First-principles data

At the B2GP-PLYP-D3(BJ)//ωB97X-D3(BJ) level, gaseous Zr(OMe)4(CO) (name: carbonyltetramethoxozirconium) (remark: not checked against measurements) shows a vertical ionization potential of 9.44 eV, an adiabatic IE of 8.58 eV, an EA (adiabatic) of 0.30 eV and a negative-ion vertical detachment energy of 1.50 eV.
According to B2GP-PLYP-D3(BJ)//ωB97X-D3(BJ), gaseous NiBr2 (name: nickel dibromide) (remark: not checked against measurements) has a vertical ionization potential of 10.65 eV and an EA (adiabatic) of 3.59 eV.
At the B2GP-PLYP-D3(BJ)//ωB97X-D3(BJ) level, gaseous Nb(NEt2) (name: (diethylamido)niobium) (remark: not checked against measurements) shows a vertical ionization potential of 5.96 eV and an AIE (cation rearranges) of 5.58 eV.
At the CCSD(T)//ωB97X-D3(BJ) level, gaseous MoF4 (name: molybdenum tetrafluoride) (remark: not checked against measurements; a large triples correction) shows a vertical ionization potential of 10.01 eV.
According to PBE0-D3(BJ)//ωB97X-D3(BJ), gaseous Ni(MeCp)(allyl) (name: (allyl)(methylcyclopentadienyl)nickel) (remark: not checked against measurements; the double hybrid and the other functionals disagree) has a vertical ionization potential of 6.70 eV and a negative-ion vertical detachment energy of 1.05 eV.
According to B2GP-PLYP-D3(BJ)//ωB97X-D3(BJ), gaseous CrOF4 (name: tetrafluorooxochromium) (remark: not checked against measurements; the double hybrid and the other functionals disagree; spin-contaminated) has a vertical ionization potential of 16.90 eV.
At the r2SCAN-D4//ωB97X-D3(BJ) level, gaseous SnH3(OiPr) (name: trihydrido(isopropoxo)tin) (remark: not checked against measurements) shows a vertical ionization potential of 9.18 eV, an adiabatic IE of 8.65 eV, an EA (adiabatic) of 0.21 eV and a negative-ion vertical detachment energy of 1.70 eV.
At the B2GP-PLYP-D3(BJ)//ωB97X-D3(BJ) level, gaseous Ru(CO)4(PF3) (name: tetracarbonyl(trifluorophosphine)ruthenium) (remark: not checked against measurements) shows a vertical ionization potential of 8.74 eV, an adiabatic IE of 7.84 eV, an EA (adiabatic) of 0.85 eV and a negative-ion vertical detachment energy of 2.22 eV.